Simulation summary

crystal & case & functional & remark & aluminum-nitrogen distance in the activated complex (bond being broken) [Å] & abs(ν_imag) at the TS, rigid slab [cm^-1] & q_ads(TS), net Bader charge [e] & ZPE(TS) − ZPE(reactant state) [eV] \\
\hline
reaction Al(N(CH3)2)3* → Al(N(CH3)2)2* + N(CH3)2* on Al/Sc-terminated Al3Sc(111) precovered with 15.3 Al per nm² & supercell area of 2.03 nm² & rev-vdW-DF2 & the surface itself rearranges; the layer rearranges into a higher form than its reference, and a lower one may exist & 3.15 & 79 & -1.11 & -0.04 \\
reaction AlH(Me-amd)* → AlH* + Me-amd* on Al-terminated NiAl(100) & Me-amd: N,N'-dimethylacetamidinate & rev-vdW-DF2 & - & 2.53 & 78 & -1.21 & 0.00 \\
reaction Al(Me-amd)(CH3)* → Al(CH3)* + Me-amd* on Al/Cu-terminated θ-CuAl2(101) & Me-amd: N,N'-dimethylacetamidinate & rev-vdW-DF2 & - & 2.48 & 45 & -0.50 & 0.00 \\